Crystal  Space group  System  Method  σ(E_ads) of OH from the BEEF-vdW ensemble [eV]  σ_BEEF-vdW(ΔE_ads(Cl)) [eV]  σ_BEEF-vdW(ΔE_ads(Cl) − ΔE_ads(OH)) [eV]
DyMg5Sb4  P-3m1, No. 164  (0001) slab  the study of adsorption in BEEF-vdW (on RPBE's structures)  0.52  0.42  0.12